DFT results

- trirutile magnesium tantalate, substitutional Fe impurity at the Mg site (Fe_Mg), 1 in 4: PBEsol total spin moment m_s of the cell 4 Bohr magnetons, largest atomic spin magnetic moment 3.437 Bohr magnetons
- FeCo2Ni2 (I4mm): HSE06 (remark: doubtful: it includes the strain energy of another functional's geometry) ΔH_f -0.05 eV atom⁻¹
- FrRbK2Br4 (P2/m): PBEsol average high-frequency dielectric constant 2.668, static refractive index n(0) averaged over directions 1.633
- WMoS4 (Pc), sheet, 2 layers: LDA VBM depth below vacuum 5.68 eV
- Pd8AuSn2 (P-1), substitutional Al impurity at the Sn site (Al_Sn), 1 in 6: PBEsol electronic density of states near the Fermi level (within about 0.4 eV) 0.515 states/eV per atom
- TaV5Cr2 (I4/mmm): HSE06 electronic density of states near the Fermi level (within about 0.4 eV) 0.860 states/eV per atom, maximum zone-centre phonon frequency ω_max of the modelled cell 336.9 cm⁻¹, energy of mixing ΔE_mix (reference states: V3Cr and Ta3Cr, both in space group P4/mmm) 27.49 meV per atom
- strontium hafnate (SrHfO3) (Cmcm), substitutional Ru impurity at the Sr site (Ru_Sr) (4-fold site), 1 in 8: AM05 substitution energy E_sub 9.08 eV
- cesium hexachloroniobate(V) (CsNbCl6) (R-3m), substitutional Ti impurity at the Nb site (Ti_Nb), 1 in 4: HSE06 calculated maximum bandgap in the neighbourhood of the Fermi energy 2.696 eV, calculated HOMO-LUMO energy gap ΔE_HL 0.302 eV, total spin moment m_s of the cell 1 Bohr magnetons, largest atomic spin magnetic moment 0.132 Bohr magnetons
- TaRh3 (P6_3/mmc): PET-MAD-S 1.6 (machine-learned potential) ΔH_f -0.65 eV atom⁻¹
- GaAlO3 (Cm), substitutional Cl impurity at the O site (Cl_O) (site 1 of 9), 1 in 27: HSE06 (remark: doubtful: it includes the strain energy of another functional's geometry) substitution energy E_sub 8.77 eV
- Pd7AgSe2 (I4/mmm), neutral Se vacancy, 30-atom cell, from the pure elements: r2SCAN+D3(BJ)-ATM (remark: doubtful: it includes the strain energy of another functional's geometry) formation energy 1.80 eV
- TiCu2, thin (10-10)-oriented layer, about 7 Å thick, with Co for the outermost Cu: MS1 (remark: doubtful) vacuum work function 4.46 eV